Calculated properties

At the vdW-DF-cx level, the monoclinic Sc4AlGaN6 (010) surface (space group No. 12) (13.8 Å slab) shows an ionization energy of 3.06 eV.
According to r2SCAN, the orthorhombic Ag2CuSn (100) surface (space group No. 31) (6.9 Å slab) has a work function of 4.50 eV.